When a surface Ru atom (bonded to H and 9 Ru, and to S of the adsorbate; 1.2 Å below the adsorbate-free surface's top heavy atom) beside the adsorbed product of the step H2S → SH* + H* (H2S dissociates at a bond to H) on Ru(0001)-(2×2) with 0.25 ML of O in hcp sites (0.99 nm⁻² coverage) is calculated with r2SCAN on r2SCAN+rVV10 geometries (remark: the product may have lower forms), the ground-state Bader charge of Ru is 0.09 e and the Bader charge on Ru in the core-hole state, including the charge of the hole is -0.21 e.
When a surface Ru atom (bonded to H, 6 Al and 4 Ru, and to C and Pt of the adsorbate; 0.2 Å above the adsorbate-free surface's top heavy atom) beside reacted Pt(MeCp)Me3 (split into C8H12Pt (on Al and Ru), CH3 (on Al and Ru) and H (on Ru)) on clean RuAl(110) surface (1.00 nm⁻² coverage) is calculated with r2SCAN on r2SCAN+rVV10 geometries (remark: other products may be lower), the ground-state Bader charge of Ru is -1.09 e and the Bader charge on Ru in the core-hole state, including the charge of the hole is -1.08 e.